antifluorite diiridium phosphide | LAK (remark: not checked against measurements; the lattice has imaginary phonons at 295 K in one or more functionals) | ρ₀λ figure of merit in the constant-mean-free-path approximation 9.14 ×10⁻¹⁶ Ω m²
wurtzite Al0.67Sc0.33N with Ca on 8.33% of the cation sites and Hf on 8.33% of the cation sites, stress-free, one quasi-random Al24Sc16Hf4Ca4N48 cell, single domain | DFT-LDA (remark: not checked against measurements) | piezoelectric stress coefficient e31 -0.99 C/m² | piezoelectric stress coefficient e15 -0.15 C/m² | effective thin-film piezoelectric coefficient e31,f -7.10 C/m²